DFT results

According to DFT (PBEsol), a ScHfAu<sub>4</sub>(010) slab [C2/m] (5.3 Å thin film) has a surface energy σ of 1.98 J/m^2.